Simulation summary

formula & space group & system & theory & length of the most stretched Ta–C bond at 0% tensile strain [Å] & length of the most stretched Ta–C bond at 1% tensile strain [Å] & length of the most stretched Ta–C bond at 2.5% tensile strain [Å] & length of the most stretched Ta–C bond at 5% tensile strain [Å] \\
\hline
TaC & Fm$\bar{3}$m, #225 & under [100] uniaxial tensile stress & r2SCAN meta-GGA & 2.231 & 2.253 & 2.287 & 2.342 \\